First-principles data

Task: estimate the TASK on r²SCAN+rVV10 geometries result for tantalum-doped 2H-WS2 (P63/mmc) at a doping level of 5.7×10²⁰ atoms/cm³ (3.12% W-site substitution) (bulk layered compound, periodic impurities in the neutral charge state, lattice vectors from r2SCAN+rVV10 before doping, SOC off) (remark: the same calculation in HSE06 missed its lab check).
Answer: calculated doping-induced band gap change between the host-like band edges -0.048 eV

Task: estimate the r²SCAN result for Ge (Fd-3m) with Ga on 3.12% of the Ge sites (1.4×10²¹ cm⁻³) (periodic array of neutral dopants, at the undoped r2SCAN lattice, no spin-orbit coupling, conduction band edge taken at L) (remark: the same calculation in HSE06 missed its lab check; the band edge that is followed isn't the host's outermost in this method).
Answer: calculated doping-induced band gap change between the host-like band edges -0.029 eV

Task: estimate the r²SCAN result for ZnO (hexagonal, P63mc) with 6.25% F occupancy on the O site (2.6×10²¹ cm⁻³) (without spin-orbit coupling, periodic arrangement of neutral dopant atoms, undoped bulk r2SCAN cell dimensions) (remark: the same calculation in HSE06 missed its lab check).
Answer: calculated doping-induced band gap change between the host-like band edges -0.181 eV

Task: estimate the r²SCAN result for F-43m SiGe with [B_Si] = 1.5×10²¹ cm⁻³ (6.25% of Si sites) (ordered alloy, periodic dopants in charge state q = 0, undoped lattice parameters from r2SCAN, w/o SOC) (remark: the same calculation in HSE06 missed its lab check).
Answer: calculated doping-induced band gap change between the host-like band edges -0.020 eV

Q: What does LAK on r²SCAN geometries give for GaN in the P63mc structure containing 6.1×10²⁰ magnesium impurities per cubic centimeter on 1.39% of the gallium lattice positions (without spin-orbit coupling, periodic arrangement of neutral dopant atoms, undoped bulk r2SCAN cell dimensions) (remark: the same calculation in HSE06 missed its lab check)?
A: The calculated doping-induced band gap change between the host-like band edges is 0.005 eV.

Q: What does TASK on r²SCAN geometries give for In2O3 (Ia-3) with Sn on 1.56% of the In sites (4.8×10²⁰ cm⁻³) (periodic array of neutral dopants, site beside 6 O, at the undoped r2SCAN lattice, site symmetry -3, no spin-orbit coupling) (remark: the same calculation in HSE06 missed its lab check; another form is close in energy, and other methods may prefer it)?
A: The calculated doping-induced band gap change between the host-like band edges is -0.054 eV.

Q: What does TASK on r²SCAN geometries give for heavily doped GaAs (F-43m) with 3.7% substitution of Ga by Si ([Si] = 8.1×10²⁰ cm⁻³) (without spin-orbit coupling, periodic arrangement of neutral dopant atoms, undoped bulk r2SCAN cell dimensions) (remark: the same calculation in HSE06 missed its lab check)?
A: The calculated doping-induced band gap change between the host-like band edges is -0.103 eV.

Task: estimate the r²SCAN result for heavily phosphorus-doped 4H-SiC (P6_3mc) with 1.56% silicon-site substitution (7.6×10²⁰ cm⁻³) (dopants: neutral and periodic, site: quasi-cubic, neighbors: 4 C, lattice: undoped r2SCAN, site symmetry: 3m, SOC: off) (remark: the same calculation in HSE06 missed its lab check; another form is close in energy, and other methods may prefer it).
Answer: calculated doping-induced band gap change between the host-like band edges -0.022 eV

Task: estimate the TASK on r²SCAN geometries result for Zn-site-doped InGaZnO4 (R3m, Mg/(Mg + Zn) = 6.25 at.%, N_Mg = 7.7×10²⁰ cm⁻³) (crystal with separate Ga and Zn layers, neutral dopants in a periodic supercell, undoped r2SCAN lattice parameters, without SOC) (remark: the same calculation in HSE06 missed its lab check).
Answer: calculated doping-induced band gap change between the host-like band edges 0.060 eV

Q: What does HSE06 on r²SCAN geometries give for heavily doped InP (F-43m) with 3.7% substitution of In by Ge ([Ge] = 7.3×10²⁰ cm⁻³) (without spin-orbit coupling, r2SCAN+rVV10 cell size and shape kept as before doping, periodically spaced neutral dopants) (remark: this method missed its lab check)?
A: The calculated doping-induced band gap change between the host-like band edges is -0.413 eV.

Q: What does TASK on r²SCAN geometries give for InGaZnO4 (R3m) containing 3.1×10²¹ cm⁻³ of S_O defects (6.25% of O sites) (crystal with Ga and Zn in separate layers, periodic array of neutral dopants, site beside 1 Ga and 3 Zn, at the undoped r2SCAN lattice, site symmetry 3m, no spin-orbit coupling) (remark: the same calculation in HSE06 missed its lab check; another form is close in energy, and other methods may prefer it)?
A: The calculated doping-induced band gap change between the host-like band edges is -0.210 eV.

Task: estimate the TASK on r²SCAN geometries result for Si3Ge (P-4m2) with P on 2.08% of the Si sites (7.5×10²⁰ cm⁻³) (ordered alloy, periodic array of neutral dopants, site beside 4 Si, at the undoped r2SCAN lattice, site symmetry -42m, no spin-orbit coupling) (remark: the same calculation in HSE06 missed its lab check; another form is close in energy, and other methods may prefer it).
Answer: calculated doping-induced band gap change between the host-like band edges 0.012 eV

Task: estimate the r²SCAN result for F-43m InP with [Si_In] = 1.2×10²¹ cm⁻³ (6.25% of In sites) (without spin-orbit coupling, r2SCAN+rVV10 cell size and shape kept as before doping, periodically spaced neutral dopants) (remark: the same calculation in HSE06 missed its lab check).
Answer: calculated doping-induced band gap change between the host-like band edges -0.087 eV

Q: What does HSE06 on r²SCAN geometries give for ZnO (P63mc) with I on 2.78% of the O sites (1.2×10²¹ cm⁻³) (periodic array of neutral dopants, at the undoped r2SCAN lattice, no spin-orbit coupling) (remark: this method missed its lab check)?
A: The calculated doping-induced band gap change between the host-like band edges is -0.151 eV.

Task: estimate the HSE06 on r²SCAN geometries result for heavily doped SiGe (F-43m) with 3.12% substitution of Ge by B ([B] = 7.3×10²⁰ cm⁻³) (ordered alloy, periodic dopants in charge state q = 0, undoped lattice parameters from r2SCAN, w/o SOC) (remark: this method missed its lab check).
Answer: calculated doping-induced band gap change between the host-like band edges -0.041 eV

Q: What does HSE06 on r²SCAN geometries give for GaN (hexagonal, P63mc) with 2.78% Mg occupancy on the Ga site (1.2×10²¹ cm⁻³) (without spin-orbit coupling, periodic arrangement of neutral dopant atoms, undoped bulk r2SCAN cell dimensions) (remark: this method missed its lab check)?
A: The calculated doping-induced band gap change between the host-like band edges is -0.037 eV.